First-principles data

When a (110) film of TiCo2Si (about 8 Å thick, with Ni for the outermost Co) is calculated with DFT (PBEsol), the mean NN distance is 2.409 angstrom, the geometric thickness (center to center of the outermost atoms) is 6.234 angstrom and the distance from a substituted site to the nearest host atom in the film is 2.373 angstrom.

When Os substituting for Fe in ε-FeSi (P213) (1 in 16) is calculated with PBEsol+DMFT, the largest screened d-shell local moment in the paramagnetic phase is 0.312 Bohr magnetons and the maximum instantaneous local moment of a d shell is 1.623 Bohr magnetons.

When F_C in Ti2AlC MAX phase (#194) (1 out of 8) is calculated with hybrid DFT (HSE06), the substitutional energy is -0.57 eV.

When Te_As (site 1 of 2) in Al5As3Sb2 (#8) (1 out of 15) is calculated with hybrid DFT (HSE06), the calculated widest band gap in the vicinity of the Fermi level is 1.299 eV and the calculated gap between the highest occupied and lowest unoccupied levels is 0.000 eV.

We ran r²SCAN+D3(BJ)-ATM on Nb2WTiO8 (#65) and found that its calculated energy gap is 0.00 eV.

When Sc_La in anti-ThCr2Si2-type La2BiO2 (1 out of 10) is calculated with r²SCAN+rVV10, the substitutional energy is 0.65 eV.

When the (100) surface of MoCr4 (I4/m) (12.9 Å film) is calculated with DFT (r2SCAN), the DOS within ~0.2 eV of EF is 0.778 states/eV per atom.

When Se_O (next to 2 Cu) in Sr2CuO3 (#71) (1 out of 15) is calculated with r²SCAN+rVV10, the DOS within ~0.4 eV of EF is 0.132 states/eV per atom.

When Sn substituting for Si (4-fold site) in Ca2CuZn4Si3 (C222) (1 in 9) is calculated with DFT (r2SCAN), the lattice parameter along the a axis is 5.757 angstrom, the b is 5.776 angstrom, the lattice parameter c is 10.71 angstrom, the average distance from the dopant site to its 4 nearest neighbors is 2.636 angstrom and the change in average atomic volume is 2.061 %.

When NbSi2 (#151) is calculated with DFT (r2SCAN), the lattice parameter along the a axis is 4.794 angstrom and the lattice parameter c is 6.582 angstrom.

When S_O (6-fold site) in antiferrodistortive SrTiO3 (1 out of 24) is calculated with DFT (r2SCAN), the lattice parameter along the a axis is 5.515 angstrom, the lattice parameter c is 8.099 angstrom, the average distance from the dopant site to its 2 nearest neighbors is 2.296 angstrom and the change in average atomic volume is 3.341 %.

We ran DFT (r2SCAN) on the (100) face of Co2Cu5 (#71) (slab thickness = 3.7 Å) (remark: doubtful) and found that its spin polarization P close to the Fermi level is -36.43 %.

We ran r²SCAN+SOC on Ba substituting for La in La2Pt6PdB (R-3m) (1 in 8) (remark: doubtful: it includes the strain energy of another functional's geometry) and found that its substitutional energy is 1.36 eV.

We ran DFT (LDA) on Ca substituting for Na (12-fold site) in Na2Ge3P3 (P-1) (1 in 8) (remark: doubtful: it includes the strain energy of another functional's geometry) and found that its substitutional energy is -0.58 eV.

When ilmenite-type ZnGeO3 (R-3) is calculated with DFT (LDA), the calculated widest band gap in the vicinity of the Fermi level is 2.358 eV and the calculated gap between the highest occupied and lowest unoccupied levels is 2.358 eV.

When the (110) face of Mn2FePdNi2 (#99) (slab thickness = 3.9 Å) is calculated with r²SCAN+rVV10, the net magnetization is 2.25 μ_B/atom.